Calculated properties

When orthorhombic IrTiHf2O8(100) surface (Cmm2, no. 35) (10.0 Å film) is calculated with DFT (r2SCAN), the work function is 6.3 eV.

When hexagonal Ag5Se(10-10) surface (P-62m, no. 189) (13.1 Å film) is calculated with rMS-RPBEl, the work function is 4.8 eV.

We ran DFT-PBEsol on tetragonal CuRh4Zr5(110) surface (P4/mmm, no. 123) (7.0 Å film) and found that its work function is 3.9 eV.

We ran vdW-DF-C09 on rhombohedral Rh4TiMg3(11-20) surface (R-3m, no. 166) (10.9 Å film) and found that its work function is 4.0 eV.

We ran DFT (r2SCAN) on the (11-20) surface of Pd2Cu7 (P-31m) (6.8 Å film) and found that its work function is 4.7 eV.

We ran DFT (LDA) on trigonal AlCuW(0001) surface (P3112, no. 151) (10.6 Å film) and found that its work function is 4.6 eV.

We ran DFT (r2SCAN) on cubic Al12Cr(001) surface (Im-3, no. 204) (7.5 Å film) and found that its work function is 4.1 eV.

We ran DFT-PBEsol on tetragonal CrMoTa4(110) surface (P4/mmm, no. 123) (6.7 Å film) and found that its work function is 4.7 eV.

When tetragonal InZnAu4Sr(100) surface (I-4m2, no. 119) (7.1 Å film) is calculated with hybrid DFT (HSE06), the work function is 4.2 eV.

When tetragonal ordered Hf0.2Ti0.8C(110) surface (I4/mmm, no. 139) (6.6 Å film) is calculated with DFT (r2SCAN), the work function is 4.2 eV.

When tetragonal GaFe2Ti3(110) surface (P4/mmm, no. 123) (8.2 Å film) is calculated with DFT (r2SCAN), the work function is 4.4 eV.

When a film with its surfaces parallel to the (101) planes of IrTa (about 11 Å thick ({210} on the underlying cubic axes), with Pd for the outermost Ir) is calculated with DFT (LDA), the work function is 4.6 eV.